DFT results

W₄Mo₂Ir₃Ag₃ (space group Pm), biaxial ε_∥ = -3%, (001) plane
functional: DFT (r2SCAN)
density of states N(E) averaged over approximately E_F ± 0.4 eV: 0.584 states/eV per atom
strain energy: 45.40 meV per atom
average of the two in-plane principal stresses (tension taken as positive): -15.30 GPa

ordered K₀.₅Li₀.₅TaO₃ (space group R3), +2.4% biaxial strain in (0001), no Poisson relaxation
functional: DFT-PBE
harmonic average of the effective mass of holes over crystal directions: 1.673 mₑ
strain energy: 15.55 meV per atom
average of the two in-plane principal stresses (tension taken as positive): 7.828 GPa

Pd₂AuBi (space group Fm3̄m)
functional: DFT-PBE
remark: without LO-TO splitting
maximum zone-center phonon frequency (no LO-TO splitting): 122 cm^-1

In₂Ga₂PBi₃ (space group Pmm2)
functional: PET-MAD-S 1.6 (machine-learned potential)
volume per atom: 31.7 Å^3/atom